Calculated properties

## free-standing (010) slab of monoclinic (P21/c) HfO2 with 5 cation layers, clean surface
r2SCAN+rVV10 results
remark: not checked against measurements; it may have no barrier to the lower form; only metastable
mean Bader charge of the cations in cation layer 1 from the higher-vacuum-level face: 2.61 e
mean Bader charge of the cations in cation layer 2 from the higher-vacuum-level face: 2.64 e
mean Bader charge of the cations in cation layer 3 from the higher-vacuum-level face: 2.65 e
mean Bader charge of the cations in cation layer 4 from the higher-vacuum-level face: 2.65 e
mean Bader charge of the cations in cation layer 5 from the higher-vacuum-level face: 2.58 e

## interstitial O in amorphous In-Ga oxide (In:Ga = 1:2), charge -1, with O bonded to Ga at 1.84 Å, Ga at 1.93 Å, Ga at 1.94 Å
r2SCAN results
remark: a learned potential made the glass
Bader partial charge on that oxygen: -1.31 e

## gas-phase reaction RuCp2 + HF → RuCpF + CpH
PBE0-D3(BJ) results
remark: not checked against measurements
enthalpy of reaction at 298 K: 257.0 kJ mol⁻¹
reaction entropy at a temperature of 298 K and a pressure of 1 bar: 70 J/(mol K)

## an SnS-type monolayer of SnTe, at -1% biaxial strain, relaxed from a polar start
LDA results
remark: not checked against measurements; it has no polar well
VB edge position relative to E_vac on the upper side: -3.962 eV
vacuum-aligned CBM (top-side vacuum reference): -3.526 eV